Computed values

crystal & space group & case & method & mean NN distance [Å] & vertical distance between the film's topmost and bottommost nuclei [Å] & minimum nearest-neighbour distance [Å] \\
\hline
trigonal CrFe$_3$Sb$_4$ & P-3m1 & (10-10) slab, 3.4 Å film & PBEsol & 2.506 & 2.691 & 2.373 \\